Calculated properties

* MoNaO<sub>2</sub> in No. 166, (11-20) face, 4.2 Å film: r²SCAN surface formation energy 1.42 J m⁻²
* FePtNi2 in Pmmm, (110) surface, 6.4 Å film: EAM (force field) surface formation energy 2.19 J m⁻²
* CuAuO<sub>4</sub>F<sub>2</sub> in No. 5: PBE+D3(BJ) frequency of the lowest Γ-point optical mode (negative values denote imaginary frequencies) 81.17 cm⁻¹
* SnSSe in P21/m, sheet, 2 layers: r2SCAN+D3(BJ) mean nearest-neighbour distance 2.615 Å, vertical height h between the lowest and highest atoms 9.344 Å, average spacing between neighboring layers 6.151 Å